BiH2I4La (space group C2/m)
functional: r²SCAN+D3(BJ)
CBM effective mass: 0.58 mₑ

FeGa2Ir3 (space group P4/mmm), +2% biaxial strain in the (110) plane, other dimensions held
functional: DFT-PBEsol
average nearest-neighbor distance ⟨dNN⟩: 2.605 Å
d_min(Ir–first shell): 2.592 Å
maximum first-shell bond length around iridium: 2.671 Å

CoNi2 (space group C2/m), -3% uniaxial strain along [010], other dimensions held
functional: DFT-PBEsol
calculated band gap: 0.00 eV

BaCo4O8Sr (space group P-3), +3% uniaxial strain along [0001], other dimensions held
functional: MACE-MPA-0 (machine-learned potential)
total energy per atom referenced to zero strain: 5.271 meV atom⁻¹
longitudinal stress in uniaxial tension (+) or compression (−): 3.696 GPa

AgMg2Sc (space group I4/mmm)
functional: PET-OMat-S (machine-learned potential)
elastic constant C44: 33.83 GPa
Voigt-Reuss-Hill Poisson ratio ν_VRH: 0.316
polycrystalline longitudinal sound velocity: 4.516 km s⁻¹
transverse sound velocity vt of the polycrystalline aggregate: 2.344 km s⁻¹
Debye temperature ΘD from the average sound velocity: 283.2 K

IrPt (space group Pm-3m)
functional: DFT-HSE06
N(E) within ~0.2 eV of EF: 0.799 states/eV per atom
avg. Fermi velocity vF: 7.710 10⁵ m/s

AlNiPtRu (space group F-43m)
functional: PBEsol+DMFT
largest long-lived d-shell local moment in the paramagnetic state: 0.400 μB
instantaneous d-shell moment (maximum over sites): 1.534 μB
quasi-particle mass in units of the bare band mass: 1.379

AsFe8P2Sb5 (space group Cm)
functional: DFT-HSE06
calculated band gap: 0.00 eV

C4H16Cl4FeN2 (space group P2_1/c), at 1 GPa
functional: r²SCAN+D3(BJ)
largest on-site spin moment: 3.472 μB

Br3In2Na (space group C2/c), C2 order with 56% unlike pairs
functional: SevenNet-l3i5 (machine-learned potential)
cell volume per atom: 35.3 Å³ per atom

Rb2CdPb (space group Cmcm)
functional: vdW-DF
remark: doubtful: it includes the strain energy of another functional's geometry
E_f: -0.30 eV atom⁻¹

AlO3Ru (space group R-3)
functional: DFT-PBEsol
E_f: -1.89 eV atom⁻¹

Cd5MgTe6 (space group P3m1)
functional: DFT-r2SCAN
calculated band gap: 1.37 eV

Ga5N4P (space group R3m)
functional: DFT-HSE06
N(E) within ~0.2 eV of EF: 0.033 states/eV per atom

C9H7N5 (space group P-1), at 1.5 GPa
functional: DFT (LDA)
CBM effective mass: 2.67 mₑ

P4S3Se2 (space group C2/c)
functional: HSE06+D3(BJ)
calculated minimum direct band gap: 1.601 eV
median optical transition energy: 5.191 eV